First-principles data

Calculations on InPd2 [No. 227] with optB88-vdW yield an electronic density of states near the Fermi level (within about 0.2 eV) of 0.716 states/eV per atom.
Calculations on WSc5YO12 [No. 1] (-2% (001) biaxial strain) with DFT (PBEsol) yield a lowest zone-center optical phonon frequency (negative if imaginary) of 131.3 cm^-1, an average ε_∞ of 5.171 and an orientationally averaged refractive index in the long-wavelength limit of 2.274.